Calculated properties

Q: What does rev-vdW-DF2 give for AlGaN2 (C2/m)?
A: The mean distance d$_{avg}$ of the 3 nearest atoms from the Ga site is 1.850 Å.

Task: estimate the revTPSS result for TaSbO$_5$ (I4mm, #107) (remark: doubtful: it includes the strain energy of another functional's geometry).
Answer: ΔH$_f$ -1.84 eV/atom

Task: estimate the DFT-LDA result for Ag3BO3 (R32) (+1.2% uniaxial strain along [0001]).
Answer: calculated band gap 0.00 eV

Q: What does HSE06@PBE give for ZnSiO3 (R32)?
A: The calculated E$_g$ (direct) is 5.378 eV.

Task: estimate the revPBE result for a 2D form of V$_2$O$_5$ (biaxial in-plane strain ε = +0.75%).
Answer: ionisation energy 8.46 eV

Q: What does DFT (PBEsol) give for GaInN$_2$ (P3m1, #156) (remark: without LO-TO splitting)?
A: The highest optical phonon frequency at Γ is 647 1/cm.

Q: What does SevenNet-l3i5 (machine-learned potential) give for Pb3S2Se (I4/mmm)?
A: The elastic tensor component C$_{44}$ is 7.58 GPa, the Poisson's ratio from the Hill-averaged bulk and shear moduli is 0.334, the longitudinal sound velocity v$_l$ (polycrystalline) is 3.147 km/s, the polycrystalline shear wave velocity is 1.572 km/s and the Debye temperature Θ$_D$ from the average sound velocity is 172.7 K.

Q: What does MACE-MPA-0 (machine-learned potential) give for AgCo (P-6m2, #187) ((11-20) in-plane biaxial strain of -2%)?
A: The elastic strain energy is 6.768 meV per atom and the mean in-plane normal stress in the tension-positive convention is -3.600 GPa.

Task: estimate the DFT (PBE) result for FeBC (P63mc) (on the lattice of OsBC).
Answer: D(E) averaged from about 0.2 eV below to about 0.2 eV above E$_F$ 0.313 states/eV per atom, DOS spin polarization near E$_F$ -38.36 % and largest atomic spin magnetic moment 2.741 μB

Task: estimate the PET-OMat-S (machine-learned potential) result for WSnO$_5$ (Cc, #9) (-1% uniaxial deformation along [010]).
Answer: V/N 12.6 Å³ per atom

Task: estimate the PET-MAD-S 1.6 (machine-learned potential) result for ZnMgSSe (R3m, #160).
Answer: V/N 18.4 Å³ per atom

Task: estimate the r2SCAN+rVV10 result for Fe5Si3 (P63/mcm).
Answer: D(E) averaged from about 0.4 eV below to about 0.4 eV above E$_F$ 0.669 states/eV per atom, DOS spin polarization near E$_F$ -59.53 % and largest atomic spin magnetic moment 2.272 μB
In the lab, it shows an ordered moment of 1.05 μB (Mn5Si3 type, for Fe, one of two inequivalent Fe sites).

Task: estimate the PBE+D3(BJ) result for Bi$_2$Te$_2$S (R-3m, #166) ((0001) in-plane biaxial strain of +0.8%).
Answer: lattice strain perpendicular to the (0001) planes -0.952 %

Task: estimate the DFT (PBEsol) result for ZrPbO$_3$ (Amm2, #38).
Answer: longest Pb bond length in the first coordination shell 2.639 Å

Q: What does DFT (PBEsol) give for Hf$_2$LuKSe$_6$ (Amm2, #38)?
A: The ΔH$_f$ is -1.21 eV/atom.

Q: What does SevenNet-l3i5 (machine-learned potential) give for Zr$_2$YNaO$_6$ (Pmm2, #25)?
A: The ΔH$_f$ is -3.05 eV/atom.

Q: What does TPSS give for SnSi$_3$ (P3m1, #156)?
A: The V/N is 23.6 Å³ per atom.

Q: What does DFT (PBEsol) give for ZrHfCN (Cm, #8)?
A: The D(E) averaged from about 0.4 eV below to about 0.4 eV above E$_F$ is 0.241 states/eV per atom and the relative energy vs. the P2/m ordering with 25% heteroatomic pairs is -0.032 meV per atom.

Q: What does r2SCAN+D3(BJ) give for Ti$_2$SrBaO$_6$ (P4mm, #99) (under uniaxial strain of +2.4% in the [100] direction, other dimensions fixed)?
A: The lowest Γ-point phonon frequency excluding acoustic modes (imaginary reported as negative) is -218.1 1/cm.

Task: estimate the DFT (PBEsol) result for Re3Mn3Pt2 (P-6m2).
Answer: a-axis length 5.393 Å, lattice parameter c 4.203 Å, ρ 17.47 g cm⁻³ and average nearest-neighbor distance ⟨d$_{NN}$⟩ 2.547 Å

Task: estimate the HSE06@PBE result for a 2D form of MoS$_2$ (biaxial in-plane strain ε = +1.6%).
Answer: CBM depth below vacuum 4.00 eV

Q: What does DFT-LDA give for SrNbO2S (P4/mmm)?
A: The bulk modulus is 149 GPa.

Q: What does SevenNet-l3i5+D3(BJ) (machine-learned potential) give for Mg2PI (R3m) (on the lattice of Mg2PBr)?
A: The elastic tensor component C$_{44}$ is 5.80 GPa.

Q: What does DFT (PBEsol) give for Al1 Bi2 Fe1 O6 (#12) (at 2 GPa)?
A: The D(E) averaged from about 0.2 eV below to about 0.2 eV above E$_F$ is 0.286 states/eV per atom and the DOS spin polarization near E$_F$ is -59.89 %.

Task: estimate the RPBE result for AlGaP$_2$ (P-4m2, #115).
Answer: CBM effective mass 0.20 m_0

Q: What does DFT (PBEsol) give for In$_3$Ag$_3$Au$_2$ (Pmm2, #25) (-3% uniaxial deformation along [100])?
A: The a-axis length is 3.051 Å, the length of lattice vector b is 9.397 Å, the lattice parameter c is 5.203 Å, the ρ is 11.82 g cm⁻³, the average nearest-neighbor distance ⟨d$_{NN}$⟩ is 2.886 Å and the shortest center-to-vertex distance in the In coordination polyhedron is 2.873 Å.

Q: What does HSE06@PBE give for AgSbO$_2$ (C2/m, #12)?
A: The calculated E$_g$ (direct) is 2.730 eV.

Task: estimate the DFT (PBEsol) result for half-Heusler PtYSb ((001) in-plane biaxial strain of +2%).
Answer: elastic strain energy 10.66 meV per atom and mean in-plane normal stress in the tension-positive convention 3.586 GPa

Q: What does DFT (PBE) give for Ti$_3$HfSi$_3$Ge (Pm, #6)?
A: The V/N is 15.8 Å³ per atom.

Task: estimate the DFT (PBE) result for K$_4$Cs (C2/m, #12) (with the lattice vectors of CsRb$_4$) (remark: doubtful).
Answer: density of states at the Fermi level 0.813 states/eV per atom

Task: estimate the GW (G0W0 from LDA) result for 1T-HfSe2 (P-3m1).
Answer: calculated band gap 0.80 eV
Experiment gives HfSe2 (P-3m1) a band gap of 1.13 eV (n-type).

Task: estimate the PET-OMAD-S (machine-learned potential) result for BiGaPd$_4$Y$_4$ (P4/m, #83).
Answer: Hill-averaged shear modulus G$_H$ 31.27 GPa, E$_{Hill}$ 83.80 GPa, elastic tensor component C$_{11}$ 122.2 GPa, elastic tensor component C$_{12}$ 67.83 GPa, elastic tensor component C$_{13}$ 72.01 GPa and elastic tensor component C$_{33}$ 117.1 GPa